Simulation summary

Calculations on an O atom (bonded to 4 Zn; 3.04 Å from the defect) at an O vacancy holding one H (charge -1; as H on metal; the missing O was bonded to 4 Zn; nearest metals Zn at 1.8 Å, Zn at 1.8 Å, Zn at 2.0 Å, Zn at 2.1 Å and Zn at 2.9 Å) in a-In-Zn-O (cation ratio In:Zn = 1:2) with LAK on r2SCAN geometries (remark: such values missed their lab check; a learned potential made the glass; it may ionize in a larger cell; metals trap two of the electrons, and in HSE06 such forms are almost never as stable as charge +1) yield a quadrupole coupling C_Q of ¹⁷O of -1.51 MHz.
Calculations on a substitutional zirconium impurity at the aluminum site complexed with a substitutional zirconium impurity at the aluminum site (Zr(Al)–Zr(Al)) in α-aluminum oxide (lowest-energy configuration for each charge state) with r2SCAN (remark: the supercell may bias an open shell's anisotropy; not checked against measurements) yield a lowest principal value of the elastic dipole (positive if it expands the crystal) (charge +1, Fermi level at the valence band top) of 33.0 eV, a middle principal value of the elastic dipole (positive if it expands the crystal) (charge +1, Fermi level at the valence band top) of 37.4 eV and a highest principal value of the elastic dipole (positive if it expands the crystal) (charge +1, Fermi level at the valence band top) of 37.4 eV.
Calculations on an ordered monolayer of the amine C6H7N (R-NH2 → RNH2*, R = phenyl) on pristine Mo(110) (3.58 molecules/nm², 1 per cell) with BEEF-vdW on rev-vdW-DF2 geometries (remark: not checked against measurements; a ring has leant over, and binds through its carbons) yield a reaction energy per molecule (from the uncoated surface and the gas, negative if favourable) of -0.46 eV.
With r2SCAN, we obtain for a vacancy of Zn next to a vacancy of Zn in ZnTe in F-43m (in its lowest form at each charge) (remark: the pair may not be bound; not checked against measurements) a transition level above valence band (-3/-4) of 1.46 eV, a pressure coefficient of the transition level's height above the valence band (-3/-4) of 16 meV/GPa and a pressure coefficient of the transition level's depth below the conduction band (-3/-4) of 85 meV/GPa.